Calculations on La4NAsSb2 (space group P2/m) with HSE06 hybrid DFT (remark: without LO-TO splitting) yield a highest Γ-point phonon frequency of 248 cm⁻¹.
With r2SCAN meta-GGA, we obtain for TlPbGaBr6 (space group P3) a volume of 32.6 Å³/atom.